When a (311) slab of fluorite-type Al2Pt in Fm-3m (d_slab = 10.7 Å) is calculated with BEEF-vdW (remark: doubtful), the electronic DOS in a window of about ±0.2 eV centered on the Fermi energy is 0.501 states/eV per atom.
We ran DFT (PBEsol) on a (110) thin film of Ni4CoFe5 (thickness ≈ 8 Å, indexed as {310} in the underlying tetragonal cell, Pt substituted for the outermost Fe) and found that its electronic DOS in a window of about ±0.2 eV centered on the Fermi energy is 0.939 states/eV per atom, its spin polarisation in the vicinity of the Fermi level is -56.72 % and its largest local spin magnetic moment μ_spin is 2.892 μ_B.